First-principles data

Calculations on interstitial Cl in diamond cubic Si (space group Fd-3m) (charge 0, spin 1/2, about C2 symmetry, nucleus: Si with 4 Si at 2.33 to 2.36 Å, 5.51 Å from the atom with the most spin, mean of 4 alike) with HSE (remark: the cell is far too small for this state; sensitive to the k-mesh; the isotropic part lacks core polarization) yield an eigenvalue of A(²⁹Si) closest to zero of -13.7 MHz, a middle principal silicon-29 HFC value by magnitude of -13.8 MHz and a largest-magnitude principal value of the ²⁹Si hyperfine tensor of -15.1 MHz.
Calculations on a pair made of a P substitutional on C and a P substitutional on Si (P(C)–P(Si)) in 4H-silicon carbide (space group P63mc, No. 186) (4H polytype, charge +1, spin 1/2, on the hexagonal site of C and the quasi-cubic site of Si, about Cs symmetry, nucleus: Si with 4 C at 1.88 to 1.89 Å, 2.77 Å from the atom with the most spin, mean of 2 alike) with HSE (remark: this charge is never the stable one; the isotropic part lacks core polarization) yield an eigenvalue of A(²⁹Si) closest to zero of -14.4 MHz, a middle principal silicon-29 HFC value by magnitude of -14.8 MHz and a largest-magnitude principal value of the ²⁹Si hyperfine tensor of -18.0 MHz.